Formula & Space group & Case & Functional & Remark & Highest-frequency Γ mode without LO–TO splitting [cm⁻¹] & measured \\
\hline
rutile TiO$_{2}$ & P4$_{2}$/mnm & -3% biaxial strain parallel to (100) & LDA & without LO-TO splitting & 831 & unstrained TiO2 (rutile, P42/mnm): highest zone-centre phonon = 826 cm⁻¹ (single crystal, B2g mode) \\